Simulation summary

compound, symmetry, case, functional, remark, result
In₄NAs₃, No. 115, "point defect C_N, 1/4 substitution", rev-vdW-DF2, doubtful: it includes the strain energy of another functional's geometry, substitution energy E_sub 2.19 eV
Mg3YCu8, Cm, -, r2SCAN, -, D(E) averaged from about 0.4 eV below to about 0.4 eV above EF 0.443 states/eV per atom